Compound; Case; Method; Remark; Quadrupole coupling C_Q of ¹⁷O [MHz]
low-density amorphous InGaZnO4 (5.53 g/cm³); "O atom (bonded to 2 In and 1 Ga; 3.03 Å from the defect) at interstitial H (charge -1; as a hydroxyl; nearest metals Zn at 2.4 Å, In at 2.5 Å, In at 2.5 Å, In at 2.6 Å and Ga at 2.9 Å)"; LAK on r²SCAN geometries; "such values missed their lab check; a learned potential made the glass; it may ionize in a larger cell; metals trap two of the electrons, and in HSE06 such forms are almost never as stable as charge +1"; 6.38
non-crystalline In-Ga oxide of metal composition In:Ga = 1:5; "O atom (bonded to 3 Ga; 2.64 Å from the defect) at interstitial H (charge -1; as H on metal; nearest metals Ga at 1.6 Å, Ga at 2.0 Å, Ga at 2.4 Å, In at 3.1 Å and Ga at 3.2 Å)"; HSE06 on r²SCAN geometries; "such values missed their lab check; a learned potential made the glass; usually not the lowest form at this charge"; 4.85
amorphous In-Ga-Zn oxide (In:Ga:Zn = 5:1:6); "O atom (bonded to 2 In and 2 Zn; 2.27 Å from the defect) at interstitial H (charge +1; as a hydroxyl; nearest metals Zn at 2.3 Å, In at 2.4 Å, In at 2.5 Å, Zn at 2.6 Å and In at 3.0 Å)"; HSE06 on r²SCAN geometries; "such values missed their lab check; a learned potential made the glass"; 1.15
In-Ga-Zn oxide (amorphous, 2:1:1 metal atomic ratio); "O atom (bonded to 1 In and 2 Ga; 2.89 Å from the defect) at an O vacancy (charge +2; the missing O was bonded to 3 In and 1 Zn; nearest metals In at 2.2 Å, In at 2.2 Å, In at 2.4 Å, Zn at 2.9 Å and In at 3.6 Å)"; HSE06 on r²SCAN geometries; "such values missed their lab check; a learned potential made the glass; includes a lasting rearrangement of the glass"; 5.06
amorphous In-Ga-Zn oxide (In:Ga:Zn = 5:1:3); "O atom (bonded to 3 In; 3.06 Å from the defect) at an O vacancy (charge 0; the missing O was bonded to 3 In; nearest metals In at 2.0 Å, Zn at 2.2 Å, In at 2.4 Å, In at 2.5 Å and In at 2.9 Å)"; LAK on r²SCAN geometries; "such values missed their lab check; a learned potential made the glass; the structure isn't a minimum in HSE06; it may ionize in a larger cell"; 3.46